Crystal; Space group; System; Functional; Principal ¹³C hyperfine value (smallest in size) [MHz]; Principal ¹³C hyperfine value (middle in size) [MHz]; Principal ¹³C hyperfine value (largest in size) [MHz]; Core-polarization part of the isotropic ¹³C hyperfine coupling [MHz]
3C-CSi; #216; Fe_Si, 3C polytype, charge -1, spin 5/2, about Td symmetry, nucleus: C with 3 Si at 1.85 Å and 1 Fe at 2.00 Å, 2.0 Å from the atom with the most spin, mean of 4 alike; hybrid DFT (HSE06); 0.59; 0.59; 8.95; -2.67